{"formula": "CrAsSe", "sg": "Pca21", "xc": "r²SCAN shifted to the HSE06 gap", "refractive index at long wavelengths": 3.64, "electronic permittivity": 13.2, "refractive index at 589 nm": 4.87, "birefringence at long wavelengths": 0.005, "birefringence at 589 nm": 0.216, "onset of direct absorption at 1 per μm [eV]": 1.92}
{"formula": "SrRhF₆", "sg": "R3̄", "xc": "r²SCAN shifted to the HSE06 gap", "refractive index at long wavelengths": 1.62, "electronic permittivity": 2.64, "refractive index at 589 nm": 1.72, "birefringence at long wavelengths": 0.026, "birefringence at 589 nm": 0.066, "onset of direct absorption at 1 per μm [eV]": 2.37}
{"formula": "ZrGeSe₃S", "sg": "Cmc2₁", "xc": "r²SCAN+rVV10 shifted to the HSE06 gap", "refractive index at long wavelengths": 2.96, "electronic permittivity": 8.76, "refractive index at 589 nm": 3.44, "birefringence at long wavelengths": 0.250, "birefringence at 589 nm": 0.737, "onset of direct absorption at 1 per μm [eV]": 1.67}
{"formula": "C₁₈H₁₆N₂O₆", "sg": "P1̄", "xc": "r²SCAN+rVV10 shifted to the HSE06 gap", "refractive index at long wavelengths": 1.79, "electronic permittivity": 3.21, "refractive index at 589 nm": 1.85, "birefringence at long wavelengths": 0.480, "birefringence at 589 nm": 0.554, "Abbe number": 18}